[DFT (PBEsol)] MgNiO3 (magnesium nickel oxide) in R-3, No. 148 (remark: without LO-TO splitting): highest optical phonon frequency at Γ = 669 1/cm
[MACE-MPA-0 (machine-learned potential)] ordered NiGe0.5Si0.5 in Pmc2_1, No. 26 (remark: without LO-TO splitting): highest optical phonon frequency at Γ = 342 1/cm